Calculated properties

compound  space group  system  theory  remark  result
AlInO3  R3c  uniaxial strain ∥ [11-20]: -4.5%  LDA  without LO-TO splitting  highest-frequency Γ mode without LO–TO splitting 724 cm-1
indium  Pm-3m  -  r2SCAN  -  DOS near E_F (about ±0.2 eV) 0.516 states/eV per atom; Fermi velocity averaged over the Fermi surface 14.13 10⁵ m/s